Simulation summary

When Sm5Ge3C (No. 193) is calculated with r2SCAN, the permittivity at 633 nm (ε1) is 8.5 and the permittivity at 633 nm (ε2) is 14.
We ran r2SCAN on Ti2Pt4Cu3 (C2/m) and found that its permittivity at 633 nm (ε1) is 4.1 and its permittivity at 633 nm (ε2) is 31.
When intermetallic Ca3AgZn (No. 11) is calculated with r2SCAN, the permittivity at 633 nm (ε1) is -11 and the permittivity at 633 nm (ε2) is 6.9.
When Heusler Cu2TiIn (Fm-3m) is calculated with r2SCAN, the permittivity at 633 nm (ε1) is 2.6 and the permittivity at 633 nm (ε2) is 12.
We ran r2SCAN on intermetallic TiVWMn (No. 216) and found that its permittivity at 633 nm (ε1) is 14 and its permittivity at 633 nm (ε2) is 34.
We ran r2SCAN on SrRh3P3 (strontium rhodium phosphide) (No. 12) and found that its permittivity at 633 nm (ε1) is 0.19 and its permittivity at 633 nm (ε2) is 17.
We ran r2SCAN on intermetallic CaY2Ir9 (No. 166) and found that its permittivity at 633 nm (ε1) is -10 and its permittivity at 633 nm (ε2) is 34.
When Ag5SeO6 (C2/m) is calculated with r2SCAN, the permittivity at 633 nm (ε1) is 4.4 and the permittivity at 633 nm (ε2) is 2.9.
We ran r2SCAN on intermetallic Sr4Pt2Zn3 (No. 12) and found that its permittivity at 633 nm (ε1) is -7.0 and its permittivity at 633 nm (ε2) is 11.
We ran r2SCAN on Np2AsON (P3m1) and found that its permittivity at 633 nm (ε1) is 8.6 and its permittivity at 633 nm (ε2) is 16.
We ran r2SCAN on CaPdGa2Si (calcium palladium gallium silicide) (No. 63) and found that its permittivity at 633 nm (ε1) is -1.1 and its permittivity at 633 nm (ε2) is 19.
When intermetallic MgAg6In (No. 38) is calculated with r2SCAN, the permittivity at 633 nm (ε1) is -18 and the permittivity at 633 nm (ε2) is 6.5.
We ran r2SCAN on La4NiGa12 (Im-3m) and found that its permittivity at 633 nm (ε1) is -12 and its permittivity at 633 nm (ε2) is 31.
When intermetallic BaAuBi2 (No. 63) is calculated with r2SCAN+rVV10, the permittivity at 633 nm (ε1) is 2.4 and the permittivity at 633 nm (ε2) is 13.
When intermetallic Ta6Rh5Pt (No. 71) is calculated with r2SCAN, the permittivity at 633 nm (ε1) is 7.2 and the permittivity at 633 nm (ε2) is 27.
We ran r2SCAN on LaCu2 (P6/mmm) and found that its permittivity at 633 nm (ε1) is -12 and its permittivity at 633 nm (ε2) is 6.7.